Computed values

When CaSnSCl2 (space group Imm2) is calculated with r2SCAN+rVV10, the average volume per atom is 29 Å³/atom. When MoBO3 (space group P6322) is calculated with Boltzmann equation in r2SCAN+U, the relative contribution of phonon coherences to the lattice thermal conductivity at 300 K (BTE, r2SCAN+U) is 0.70 % and the average phonon linewidth-to-frequency ratio at 300 K from the Boltzmann transport equation with r2SCAN+U is 0.78 %. We ran r²SCAN on cassiterite (stannic oxide) and found that its net magnetization is 0.0 Bohr magnetons per atom. When a NaGa4N4H(0001) slab (space group P3m1) is calculated with r²SCAN (remark: may be polar), the surface energy σ is 1.1 J/m2. When In3S4 (space group I-43d) is calculated with r²SCAN, the ΔHf is -0.6 eV atom⁻¹. When AcRhC2 (space group P41) is calculated with r²SCAN, the ΔHf is -0.4 eV atom⁻¹. When Ac4Mg3Cd5Al8 (space group P-4m2) is calculated with r²SCAN, the D_calc is 5.94 g/cm3, the energy relative to competing phases is 0 meV atom⁻¹, the E_coh per atom is 3.02 eV atom⁻¹ and the N(EF) is 0.30 per eV per atom. We ran r²SCAN on NiCuSi4 (space group P4/mmm) and found that its bulk modulus B0 is 136 GPa. When Cu5ZnPt2O8 (space group Immm) (temperature: 300) is calculated with HSE, the Γ_4ph/Γ_total of heat-carrying phonons (HSE06, 300 K) is 15 % and the mean free path above which phonons carry half of the heat at 300 K (Boltzmann transport, HSE06) is 73.2 nm. We ran r²SCAN on CaTmS2 (space group Fd-3m) and found that its width of the transparency window above the lowest plasmon is 1.81 eV, its bandwidth of hyperbolic dispersion is 0.00 eV, its chroma √(a*² + b*²) is 67, its L* is 57, its a* is 38 and its yellowness (b*) is 55. When Tl2CoMnO6 (space group P21/c) is calculated with r2SCAN+U, the average volume per atom is 11 Å³/atom. We ran r2SCAN0 on Ba2Hg(BO3)2 (space group C2/m) and found that its high-frequency dielectric constant is 3.31, its frequency of the lowest-lying optic mode at the zone centre is -51 cm^-1 and its maximum zone-center phonon frequency with LO-TO splitting is 1421 cm^-1. When a Li5Ni4GaTi2O12(021) slab (space group C2) is calculated with r²SCAN, the surface energy σ is 1.3 J/m2. When o-MgB12C2 is calculated with r²SCAN, the G is 227 GPa and the elastic modulus is 514 GPa. We ran HSE06+D3 on Sb2OSeS (space group C2/m) and found that its theoretical minimum vertical gap between the valence and conduction bands is 1.59 eV, its theoretical band gap with SOC is 1.48 eV, its D_calc is 5.73 g/cm3 and its energy relative to competing phases is 12 meV atom⁻¹. We ran r²SCAN on MgSc3CrZr3N8 (space group P2/m) and found that its width of the transparency window above the lowest plasmon is 0.00 eV, its bandwidth of hyperbolic dispersion is 0.23 eV, its chroma √(a*² + b*²) is 12, its L* is 50, its a* is -3 and its yellowness (b*) is -11. When TiNbTe (space group P4/nmm) (spin-orbit: if heavy) is calculated with Eliashberg theory (on r2SCAN's linear response, with PBEsol's spin-orbit correction), the superconducting coherence length in the clean limit is 151 nm, the relative spread of the superconducting gap over the Fermi surface (r2SCAN, with any SOC correction) is 97 % and the electron–phonon coupling constant times mean square phonon energy (r2SCAN, including any spin–orbit correction) is 215 meV². When BePtS2 (space group P42/mmc) (carriers: both) is calculated with PBEsol, with HSE06's band energies, the hole momentum relaxation time is 96 fs, the thermopower magnitude at a hole density of 10¹⁸ cm⁻³ from the same model is 470 μV K⁻¹, the acoustic-phonon share of the inverse hole mobility 1/μh (nearest 5%) is 10 %, the hole DOS effective mass from the HSE06 band structure is 1.09 m_e and the ambipolar mobility is 311 cm2/V·s. We ran r²SCAN on TiNiPd2 (space group Cmcm) and found that its D_calc is 9.69 g/cm3, its energy relative to competing phases is 37 meV atom⁻¹, its E_coh per atom is 4.94 eV atom⁻¹ and its N(EF) is 0.24 per eV per atom. When CaLaAgSeS2 (space group Imm2) is calculated with Meep, on r2SCAN with the gap of HSE06, the wire-grid polarizer extinction ratio at 248 nm is 39.8 dB and the pass-axis transmittance of the wire grid at 248 nm is 43 %. We ran r2SCAN+U, at 0 K, by one route on NaTaMoO6 (space group P1) and found that its spontaneous polarization is 59.4 μC cm⁻². We ran r2SCAN+rVV10 on RbGeTe2 (space group I-42m) and found that its ΔHf is -0.6 eV atom⁻¹. When Hg3ZnAu8O16 (space group C2) is calculated with r2SCAN+rVV10, the ΔHf is -0.4 eV atom⁻¹. When Sc3TaS7 (space group Cccm) is calculated with a learned potential, at 300 K with vibrations, on a structure that the potential relaxed and DFT didn't, the volume at 300 K from a machine-learned potential including vibrational effects is 24.91 Å³/atom. We ran r2SCAN+rVV10 on InTeSe (space group P21/c) and found that its G is 13 GPa and its elastic modulus is 33 GPa. When TlPbCuSiO4 (space group P21) is calculated with r2SCAN+U, the bulk modulus B0 is 23 GPa. We ran r2SCANh on Zn2MnF6 (space group C2/m) and found that its theoretical energy gap is 3.7 eV. We ran r²SCAN on a SnGeTe2(010) slab (space group Cm) and found that its surface energy σ is 0.3 J/m2. When a MgAgGa(100) slab (space group Pnma) is calculated with r²SCAN, the electron work function is 3.8 eV. We ran r²SCAN on Sc3ZnB5 (space group Cmcm) (spin-orbit: if heavy) and found that its electrical resistivity due to phonon scattering at 300 K in the direction of highest conductivity (r²SCAN plus any spin-orbit coupling correction) is 12.28 micro-ohm cm, its r2SCAN electrical resistivity anisotropy ratio (max/min, including any SOC correction) is 7.96, its ρph(77 K) from Ziman's formula (r2SCAN, with any SOC correction) is 0.78 micro-ohm cm, its temperature coefficient of the phonon-limited resistivity at 300 K is 0.536 % per K, its electron Drude lifetime τD at T = 300 K from r2SCAN, with spin–orbit correction if any is 20.0 fs and its bare plasma frequency from the r2SCAN functional, after any correction for spin-orbit effects is 3.44 eV. When LaBiO2Te (space group Cmcm) is calculated with r²SCAN, the ΔHf is -2.1 eV atom⁻¹. We ran r²SCAN on RbLiMg5Zn2Te8 (space group C2) and found that its bulk modulus B0 is 9 GPa.